Simulation summary

Crystal & Space group & Case & Theory & Result \\
\hline
C54 titanium digermanide & Fddd & (001) face, t$_{film}$ = 10.9 Å & GGA-PBEsol & mean nearest-neighbour distance 2.612 Å; extent of the slab's atomic coordinates along the surface normal 8.961 Å; shortest interatomic distance 2.564 Å \\
Pt6STe5 & Cm & (010) surface, 17.5 Å film & GGA-PBEsol & mean nearest-neighbour distance 2.482 Å; extent of the slab's atomic coordinates along the surface normal 16.82 Å; shortest interatomic distance 2.281 Å \\
Hf2ZrTiS8 & C2/m & sheet, 2 layers & PBE+D3(BJ) & mean nearest-neighbour distance 2.493 Å; thickness d from the bottommost to the topmost atom 8.712 Å; average layer-to-layer distance 5.727 Å \\
PdNiGe$_2$ & Pmn2$_1$ & (010) face, t$_{film}$ = 11.3 Å & GGA-PBE & mean nearest-neighbour distance 2.441 Å; extent of the slab's atomic coordinates along the surface normal 10.35 Å; shortest interatomic distance 2.388 Å \\
VSSe & P3m1 & 2D form, 2-layer-thick film & PBE+D3(BJ) & mean nearest-neighbour distance 2.384 Å; thickness d from the bottommost to the topmost atom 8.891 Å; average layer-to-layer distance 5.822 Å \\
Al$_3$Cu$_2$ & - & film with its surfaces parallel to the (010) planes, roughly 9 Å in thickness, a {331} face of the cubic parent, outermost aluminum substituted with tin & GGA-PBEsol & mean nearest-neighbour distance 2.551 Å; thickness d from the bottommost to the topmost atom 8.776 Å; distance from a substituted site to the nearest host atom in the film 2.735 Å \\
NiCoSi$_4$ & C2/m & (100) face, t$_{film}$ = 6.2 Å & GGA-PBE & mean nearest-neighbour distance 2.290 Å; extent of the slab's atomic coordinates along the surface normal 4.454 Å; shortest interatomic distance 2.265 Å \\
ordered Zr$_{0.5}$Ti$_{0.5}$Si & Pmc2$_1$ & (010) face, t$_{film}$ = 10.4 Å & GGA-PBE & mean nearest-neighbour distance 2.525 Å; extent of the slab's atomic coordinates along the surface normal 9.321 Å; shortest interatomic distance 2.387 Å \\
ordered Ga$_{0.6}$Al$_{0.4}$P$_{0.8}$As$_{0.2}$ & Imm2 & (100) face, t$_{film}$ = 5.9 Å & GGA-PBE & mean nearest-neighbour distance 2.370 Å; extent of the slab's atomic coordinates along the surface normal 4.558 Å; shortest interatomic distance 2.337 Å \\
MoTiC & I$\bar{4}$m2 & (100) face, t$_{film}$ = 4.2 Å & r²SCAN & mean nearest-neighbour distance 2.052 Å; extent of the slab's atomic coordinates along the surface normal 2.605 Å; shortest interatomic distance 2.000 Å \\
Ga$_2$O$_3$ (gallium(III) oxide) & - & film with its surfaces parallel to the (0001) planes, t ≈ 9 Å, outermost Ga atoms replaced with Y & GGA-PBE & mean nearest-neighbour distance 1.942 Å; distance from a substituted site to the nearest host atom in the film 2.048 Å \\
NiPt$_3$S$_4$ & Pmmm & (110) face, t$_{film}$ = 6.0 Å & GGA-PBE & mean nearest-neighbour distance 2.226 Å; extent of the slab's atomic coordinates along the surface normal 4.630 Å; shortest interatomic distance 2.105 Å \\
AlRhCo2 & Pmmm & (110) surface, 8.4 Å film & GGA-PBEsol & mean nearest-neighbour distance 2.489 Å; extent of the slab's atomic coordinates along the surface normal 6.812 Å; shortest interatomic distance 2.447 Å \\
L12 GaFe$_3$ & - & (111) face, t$_{film}$ = 8.3 Å & GGA-PBEsol & mean nearest-neighbour distance 2.479 Å; extent of the slab's atomic coordinates along the surface normal 6.656 Å; shortest interatomic distance 2.457 Å \\
wurtzite magnesium oxide & - & (10$\bar{1}$0) face, t$_{film}$ = 11.4 Å & GGA-PBEsol & mean nearest-neighbour distance 1.934 Å; extent of the slab's atomic coordinates along the surface normal 9.396 Å; shortest interatomic distance 1.887 Å \\
CdI2-type tin diselenide & - & 2D form, 3-layer-thick film & PBE+D3(BJ) & mean nearest-neighbour distance 2.730 Å; thickness d from the bottommost to the topmost atom 15.24 Å; average layer-to-layer distance 6.024 Å \\